interstitial B atom at the Σ5 (310)[001] symmetric tilt boundary of fluorite-structured NiSi2, one solute atom per 0.92 nm² by PBEsol (remark: not checked against measurements) => minimum segregation energy over all sites, referenced to an interstitial site in bulk NiSi2 (negative = attractive) -3.23 eV
Ru(0001)-(2×2) with 0.25 ML of O in hcp sites, C atom (bonded to 3 H, and to Ru of the surface) of intact adsorbed AlMe3, coverage 0.99 per nm² by r2SCAN ΔSCF on r2SCAN+rVV10 geometries (remark: not checked against measurements; partly dissociated, with a bond stretched by over 18%; at best metastable, as a reacted form is lower) => C 1s binding energy shift relative to C bonded to 3 H and Al in gas-phase trimethylaluminum, with the work function of the adsorbate-free surface added -0.53 eV, initial-state part of the C 1s shift (relative to C bonded to 3 H and Al in gaseous AlMe3, after adding the adsorbate-free surface's work function) 2.52 eV, final-state (screening) part of the C 1s shift (relative to C bonded to 3 H and Al in gaseous AlMe3, after adding the adsorbate-free surface's work function) -3.05 eV
GaN in the flat-layer P6_3/mmc-type hexagonal structure (planarity imposed), cation sites 12.5% occupied by Si and 4.17% vacant for charge neutrality, stress-free, one quasi-random Ga40Si6N48 cell by PBEsol (remark: not checked against measurements) => ΔE relative to wurtzite 408.9 meV per formula unit
AlEt3 adsorbed on Ge(100)-(2×1), with one H on each dimer atom, coverage 0.78 per nm², intact by ωB97M-V//r2SCAN+rVV10 (remark: not checked against measurements; counts from the monomer, though the vapour can be largely dimers) => adsorption energy, defined as E(adsorbate/surface) − E(surface) − E(free adsorbate) -0.81 eV